a thermal average over PBEsol's bands (fitted to HSE06's) predicts that calcite-type InBO3 in R-3c has a valence-band conductivity effective mass based on HSE06 bands of 1.654 m₀.
a thermal average over PBEsol's bands (fitted to HSE06's, with spin-orbit coupling) gives trigonal LuAgTe$_2$ in P3m1, #156 (carriers: holes) a valence-band conductivity effective mass based on HSE06 bands of 0.288 m₀.